| formula | theory | energy difference ΔE with respect to the starting configuration [eV] |
|---|---|---|
| Si: silicon with 2 Al and 1 As added, and 1 Si removed, in charge state +2, structure 344653 | PBEsol | 0.16 |